crystal; case; functional; remark; isotropic ¹⁷O hyperfine coupling [MHz]; principal ¹⁷O hyperfine value (smallest in size) [MHz]; principal ¹⁷O hyperfine value (middle in size) [MHz]; principal ¹⁷O hyperfine value (largest in size) [MHz]
a-In-Ga-O (cation ratio In:Ga = 1:2); "O atom (neighbours Ga at 1.84 Å (which has 4 O), Ga at 1.93 Å (5 O), Ga at 1.96 Å (3 O); 3.06 Å from the defect) at an O vacancy with one H 3.7 Å away (charge 0; as H on metal; the missing O was bonded to 3 Ga; the metals nearest to the vacant site are Ga at 1.8 Å, Ga at 1.9 Å, In at 2.7 Å, Ga at 2.9 Å and Ga at 3.8 Å)"; HSE06 on r²SCAN geometries; "not checked against measurements; a learned potential made the glass; this form is never the stable one in HSE06"; -68.9; -59.9; -60.0; -86.7
a-Ga-Zn-O (cation ratio Ga:Zn = 2:1); "O atom (neighbours Ga at 1.86 Å (which has 3 O), Zn at 1.92 Å (4 O), Ga at 1.94 Å (5 O); 4.65 Å from the defect) at an O vacancy holding one H (charge 0; as H on metal; the missing O was bonded to 3 Ga; nearest metals Ga at 2.2 Å, Ga at 2.3 Å, Ga at 2.4 Å, Ga at 2.7 Å and Zn at 3.0 Å)"; HSE06 on r²SCAN geometries; "not checked against measurements; a learned potential made the glass; this form is never the stable one in HSE06"; -75.0; -57.0; -57.0; -111